* Co₂PdNi₆ (C2/m): DFT (r2SCAN) computed energy gap 0.0 eV
* Ti₄C₂PSe (P6̄m2), (112̄0)-oriented surface, 8.0 Å film: r2SCAN+SOC (remark: doubtful: it includes the strain energy of another functional's geometry) specific surface energy 2.1 J/m^2
* Mo₂As₃ (C2/m): DFT (PBEsol) formation energy -0.3 eV atom⁻¹
* CaMgPd, (100) slab, about 14 Å thick, with In for the outermost Mg: DFT (r2SCAN) computed energy gap 0.0 eV
* Ba₂Au₅Ge₃ (P4̄m2), V_Au⁰ (site 2 of 4), 30-atom cell: BEEF-vdW density of states N(E) averaged over approximately EF ± 0.4 eV 0.354 states/eV per atom
* zinc-blende GaN (F-43m), Cu substituting for Ga, 1 in 16: DFT (r2SCAN) unit cell dimension a 4.498 Å, avg. dopant–NN distance (4 neighbors) 1.980 Å, relative variation of the volume per atom 0.025 %
* Cs₄Cu₃NiAs₄ (P1): DFT (r2SCAN) mean atomic volume 31 Å³/atom
* Sr₃RhN₃ (P6₃/m): OFR2 computed energy gap 0.0 eV
* Hf₅In (P6̄2m), Ti_Hf (next to 10 Hf and 2 In), 1 in 30: DFT (r2SCAN) density of states N(E) averaged over approximately EF ± 0.4 eV 0.743 states/eV per atom
* La₄AgGa (P4/mcc), Hf_La, 1 in 16: DFT (PBEsol) density of states N(E) averaged over approximately EF ± 0.4 eV 1.238 states/eV per atom
* Ti₄N₂PSb (P6̄m2), Ti_Sb⁰, 32-atom cell, from the pure elements: LAK (remark: doubtful: it includes the strain energy of another functional's geometry) E_form 0.0 eV
* BaNiAuP (P4/nmm), (100)-oriented surface, 5.8 Å film: HISS (remark: doubtful: it includes the strain energy of another functional's geometry) specific surface energy 0.8 J/m^2
* LaTe2S (Cmcm), sheet, 1 layer: PET-MAD-S 1.6 (machine-learned potential) (remark: doubtful: it includes the strain energy of another functional's geometry) formation energy -1.5 eV atom⁻¹
* Au₅Ag₆Sn (Immm), V_Au⁰ (site 2 of 3), 36-atom cell, from the pure elements: r2SCAN+SOC (remark: doubtful: it includes the strain energy of another functional's geometry) E_form 0.9 eV
* Ga₆P₅Sb (Cm): hybrid DFT (HSE06) computed max. energy gap near EF 1.143 eV, computed electronic gap between occupied and empty levels 1.143 eV
* Sn₂Si₄C₅Ge (P2), V_C⁰ (site 1 of 3), 24-atom cell: hybrid DFT (HSE06) computed max. energy gap near EF 0.867 eV, computed electronic gap between occupied and empty levels 0.867 eV
* BaPtAl₂ (Cmcm), (001)-oriented surface, 7.3 Å film: HSE12s work function Φ 3.3 eV
* Ta₅Se₈ (C2/m), Cl_Se (site 1 of 3), 1 in 16: hybrid DFT (HSE06) density of states N(E) averaged over approximately EF ± 0.4 eV 0.351 states/eV per atom
* ZrTi₃Nb₃ (P2₁/m), (110)-oriented surface, 7.7 Å film: DFT (r2SCAN) work function Φ 3.6 eV
* orthorhombic silver indium selenide, (010)-oriented surface, 8.5 Å film: optB86b-vdW electron affinity 4.7 eV
* Mg₄ScRh₅ (P4/mmm), (110)-oriented surface, 8.8 Å film: DFT (LDA) (remark: doubtful: it includes the strain energy of another functional's geometry) specific surface energy 2.0 J/m^2
* TaRu₂Fe (Fm3̄m), (110)-oriented surface, 8.6 Å film: DFT (PBEsol) work function Φ 4.8 eV
* Ni₃Al₂ (Fdd2), Co_Ni (site 1 of 2), 1 in 18: DFT (r2SCAN) energy of substitution 0.8 eV
* La₂H₅ (I4₁/amd), (110)-oriented surface, 3.9 Å film: DFT (PBEsol) specific surface energy 0.9 J/m^2
* AcBr₂I (Cmcm): TASK computed energy gap 4.4 eV
* AgNiSO₄F (P1̄), V_F⁰, 32-atom cell: hybrid DFT (HSE06) computed max. energy gap near EF 1.953 eV, computed electronic gap between occupied and empty levels 1.171 eV, total spin magnetic moment of the cell 1 Bohr magnetons, largest local spin magnetic moment μ_spin 1.780 Bohr magnetons
* LaYRh₂Ge₄ (C2/m): hybrid DFT (HSE06) density of states N(E) averaged over approximately EF ± 0.4 eV 0.296 states/eV per atom
* CuPt-ordered In₀.₅Ga₀.₅Sb, (112̄0)-oriented surface, 8.9 Å film: DFT (PBEsol) computed energy gap 0.6 eV; vs experimental value: bulk In0.5Ga0.5Sb (alloy, F-43m): band gap 0.34 eV
* WCo (R-3m), (11-20) surface, 8.0 Å film: MS0 density of states N(E) averaged over approximately EF ± 0.2 eV 0.882 states/eV per atom, spin polarisation in the vicinity of the Fermi level -10.58 %, largest local spin magnetic moment μ_spin 1.613 Bohr magnetons
* CsCuF₃ (I4/mcm), V_Cu⁰, 30-atom cell, from the pure elements: hybrid DFT (HSE06) (remark: doubtful: it includes the strain energy of another functional's geometry) E_form 1.8 eV
* IrSn2, (311) film, about 8 Å thick: vdW-DF-cx computed energy gap 0.0 eV
* Zn₅SSe₃Te (P1), V_Se⁰ (site 3 of 3), 30-atom cell: DFT (r2SCAN) mean radial displacement of the defect's first coordination shell (positive outward) -0.065 Å, maximum change in position of a host atom 0.754 Å